DFT results

| formula | symmetry | case | functional | remark | result |
|---|---|---|---|---|---|
| α-cristobalite SiO2(101) surface with a coverage of 4.9 F/nm² | - | etch step (*O)2SiF2 + COF2(g) → (*O)SiF3 + *OCOF (COF2 breaking the Si-O back bond; once the site has reacted with 1 HF), 1.63 nm² surface cell | transition-state theory on RPBE//r²SCAN+rVV10 | r2SCAN+rVV10 missed its lab check on barriers | base-10 logarithm of the reaction rate in s⁻¹ per unoccupied site, starting from the gaseous reactant at 1 Torr and 25 °C -41.8; base-10 logarithm of the reaction rate in s⁻¹ per unoccupied site, starting from the gaseous reactant at 1 Torr and 250 °C -23.8; base-10 logarithm of the reaction rate in s⁻¹ per unoccupied site, starting from the gaseous reactant at 1 Torr and 600 °C -14.0 |
| MoN | Pnma | Co migration by the vacancy mechanism, on Mo's site, paired with a vacancy of Mo, axes b < c < a | RPBE on r²SCAN geometries | not checked against measurements; the perfect host can distort, which makes this less sure; activation energies built on it missed their lab check | diffusion barrier along [010] 2.14 eV; in-plane (100) migration barrier, upper bound 2.54 eV; highest saddle-point energy for solute jumps, relative to the most stable solute–vacancy pair 0.92 eV |
| Re substituting for Mo at the Σ5 (310)[001] symmetric tilt grain boundary in bcc Mo | - | coverage of 1 Re per 0.31 nm² of grain boundary, strained in tension perpendicular to the boundary at 0 K without Poisson contraction, 52-site bicrystal supercell with a smallest lateral dimension of 5.2 Å and boundaries separated by 13 Å | PBEsol | not checked against measurements; too small to tell from the scatter between runs | change in ideal tensile strength (ITS) with respect to the undoped grain boundary -6.0 % |
| Ni | Fm-3m | H–vacancy complex, 1 bar H2 atmosphere, ferromagnetic host with equilibrium vacancy content, ignoring any compound formation | RPBE | not checked against measurements | base-10 logarithm of the solid solubility of hydrogen at 100 °C in atoms per matrix atom -20.2; base-10 logarithm of the solid solubility of hydrogen at 400 °C in atoms per matrix atom -12.3; base-10 logarithm of the solid solubility of hydrogen at 800 °C in atoms per matrix atom -8.5 |
| wurtzite GaN | P63mc | Ge on Ga's site next to P on N's site, charge +1, atom: Ge with 3 N at 1.88 Å and 1 P at 2.18 Å, part of the defect | r²SCAN | - | ground-state Bader charge of Ge 1.73 e |
| the gas-phase reaction Ru(C6H6) + Si(OH)3(Si(OH)3) → Ru(Si(OH)3)2(C6H6) | - | second reactant: a molecular model of an oxygen vacancy, which is an Si-Si bond; surface modeled: silica | r²SCAN-D4//ωB97X-D3(BJ) (ωB97X-V for some structures) | not checked against measurements; the new group bends back onto the metal, which a surface may not allow | enthalpy of reaction at 298 K -303.1 kJ mol⁻¹ |
| amorphous Ga-Zn oxide (Ga:Zn = 1:1) | - | Zn atom (neighbours O at 1.92, 1.92 and 2.00 Å; nearest metal Ga at 2.68 Å; 1.82 Å from the defect) at an O vacancy (charge +1; the missing O was bonded to 1 Ga and 2 Zn; nearest metals Ga at 1.6 Å, Zn at 1.8 Å, Zn at 2.3 Å, Ga at 3.1 Å and Ga at 3.5 Å) | LAK on r²SCAN geometries | a learned potential made the glass; this form is never the stable one in HSE06 | s-orbital spin population in the atom's PAW sphere 0.017 electrons; p spin population ρ_p inside the atom's PAW sphere 0.040 electrons; local d spin magnetization in the PAW sphere 0.022 electrons |
| reaction TiCp(NH)* → Ti(NH)* + (Cp)* on N/Ti-terminated TiN(100) | - | - | harmonic transition-state theory on rev-vdW-DF2 | this method missed its lab check on barriers | log10(k_f/s⁻¹) at 200 °C -7.6; log10(k_f/s⁻¹) at 300 °C -3.9; log10(k_f/s⁻¹) at 400 °C -1.3; base-10 logarithm of the per-site reverse rate constant in s⁻¹ at 300 °C and unit coverages 11.2 |
| formation of SiH3Cl and SiHCl(SiH3)2 from Cl2 and SiH(SiH3)3 in aqueous solution | - | 1 M undissociated species in pure water, implicit solvent only | r²SCAN-D4/SMD//B3LYP-D4 | checked against only a few measurements | free-energy change ΔG from reactants to products at 25 °C -340.9 kJ mol⁻¹ |
| sinoite (Si2N2O) | - | Zn(Si), charge 0, spin 1, about C1 symmetry, nucleus: N with 2 Si at 1.73 to 1.74 Å and 1 Zn at 1.99 Å, with the most spin, mean of 2 alike | r²SCAN on HSE06 geometries | - | C_Q(¹⁴N) 4.23 MHz; atomic spin population (Voronoi partitioning) 0.717 electrons |
| amorphous In-Ga-O with In:Ga = 1:1 | - | O atom (of a hydroxyl; neighbours In at 2.18 Å (which has 6 O), In at 2.19 Å (6 O); H at 0.981 Å; 0.98 Å from the defect) at interstitial H (charge +1; as a hydroxyl; nearest metals In at 2.7 Å, In at 2.7 Å, In at 2.7 Å, Ga at 3.0 Å and In at 3.3 Å) | LAK on r²SCAN geometries | such values missed their lab check; a learned potential made the glass | ¹⁷O C_Q -5.15 MHz; electric-field-gradient (EFG) asymmetry η 0.62 |
| CsCl-type RuAl(110) / 4 atomic planes of rock-salt TiN(001) / CsCl-type RuAl(110) junction | - | stack listed bottom to top, 7:10:7 surface unit cells, maximum strain 0.9%, twist between close-packed rows of successive crystals 9° then 9° | r²SCAN + Landauer transport | this method missed its lab check on sharp joins of pure metals; an idealized interface; it has moments that may be an artifact; a lower structure may exist | RA product 4.63 fΩ m²; average reflection probability R 86.3 %; area-normalized Landauer conductance 0.1866 ×10¹⁵ S/m² |